| crystal | theory | shortest nearest-neighbour distance across the interface [angstrom] | interfacial dipole shift [eV] |
|---|---|---|---|
| Ta(110) on Li₂O(111) | r²SCAN+rVV10 | 1.99 | 4.00 |
| Mo₂GaC(0001) on LaYO₃(110) | r²SCAN+rVV10 | 1.87 | 2.76 |
| I4/mmm Pt2Si(112) on F-43m YPtSb(110) | r²SCAN+rVV10 | 2.45 | 1.67 |
| CuAl(001) on Ca₃PN(110) | r²SCAN+rVV10 | 1.93 | 2.53 |
| Ag(111) on BaO₂H₂(001) | r²SCAN+rVV10 | 2.38 | 1.96 |
| Ti₂GaN(0001) on GdGaO₃(110) | r²SCAN+rVV10 | 2.02 | 0.782 |
| RuB₂(100) on SrZn₂As₂(0001), lattice match 2 | r²SCAN+rVV10 | 2.19 | 1.12 |
| TiAl(101) on Cd₂GeAs₄(100) | r²SCAN+rVV10 | 2.50 | -0.253 |